First-principles data

Within PBEsol, orthorhombic TiCu2Rb2Te4 [C222] is found to have a calculated width of the largest electronic gap close to EF of 0.799 eV and a calculated HOMO-LUMO gap of 0.799 eV.